First-principles data

Within HSE06, PbInSeI [No. 160] is found to have a calculated least direct gap of 0.82 eV and a calculated band gap with spin-orbit coupling of 0.30 eV.
La6MgIn [P-6m2] was studied in r²SCAN, where its shear modulus equals 17 GPa and its Young's modulus equals 43 GPa.
ZrNb$_{13}$N [No. 123] was studied in r²SCAN, where its volume equals 17 Å³ per atom.
IrOs$_2$O$_6$ [No. 136] was studied in r²SCAN, where its volume equals 11 Å³ per atom.
Hf$_3$Te [No. 223] was studied in r2SCAN, intrinsic part, bands filled at 300 K, where its spin Hall conductivity in r2SCAN with the spin along its own flow equals 0 ħ/e S/cm and its spin Hall conductivity in r2SCAN equals -11 ħ/e S/cm.
La$_7$Mo$_7$O$_{30}$ [No. 148] was studied in r2SCAN+U (remark: the magnetic order is undecided), where its largest atomic moment equals 1.67 μB, its magnetisation equals 0.06 T and its lead of parallel spins over the best other order equals 0.0 meV per magnetic atom.
Ti$_4$Ir$_3$ [No. 139] was studied in r²SCAN, where its shear modulus equals 85 GPa and its Young's modulus equals 225 GPa.
Sr$_6$Mg$_{23}$Zn [No. 225] was studied in r²SCAN, where its formation energy equals -0.1 eV per atom.